Simulation summary

ScAl₇N₈ (Cm, monoclinic), O_N, ordered alloy, 2a site coordinated by 3 Al and 1 Sc at an average distance of 1.92 Å by DD-RSH-CAM (remark: a lower state may be missing; a charge may not be stable; this method missed its lab check on levels) -> emission bandwidth at 300 K for hole capture by a center of charge 0 0.75 eV
4H-SiC (P6₃mc, hexagonal), W_Si, site 2a, first coordination shell 4 × C, average site–C distance 1.88 Å by DD-RSH-CAM -> emission bandwidth at 300 K for hole capture by a center of charge 0 0.43 eV
monoclinic ZrO2 (P21/c), interstitial Mn by DD-RSH-CAM (remark: a lower state may be missing; this method missed its lab check on levels) -> emission bandwidth at 300 K for hole capture by a center of charge +2 0.69 eV
c-BN, H_N by DD-RSH-CAM -> emission bandwidth at 300 K for hole capture by a center of charge +1 0.96 eV
anatase (TiO₂), Y_Ti by DD-RSH-CAM (remark: this method missed its lab check on levels) -> PL band width W(300 K) for electron capture by the 0 state 0.81 eV